DFT results

Q: What does r2SCAN meta-GGA give for SrCuSeF [P4/nmm]?
A: The bulk modulus is 66 GPa.

Q: What does r2SCAN meta-GGA give for monoclinic Ca₄HgO₅ [C2/m]?
A: The bulk modulus is 118 GPa.

Task: estimate the r²SCAN+U result for BaFeF4 [Cmc21].
Answer: bulk modulus 59 GPa

Task: estimate the r²SCAN+rVV10 result for RbKS [F-43m].
Answer: bulk modulus 20 GPa

Q: What does r2SCAN meta-GGA give for hexagonal CaPt₃Al₂ [P6/mmm]?
A: The bulk modulus is 147 GPa.

Task: estimate the r2SCAN meta-GGA result for orthorhombic Ti₃AlO [Cmcm].
Answer: bulk modulus 155 GPa

Task: estimate the r2SCAN meta-GGA result for alpha-PbO2-type CaCl₂.
Answer: bulk modulus 32 GPa

Task: estimate the r²SCAN+rVV10 result for orthorhombic CdInSbTe [Pmn2₁].
Answer: bulk modulus 44 GPa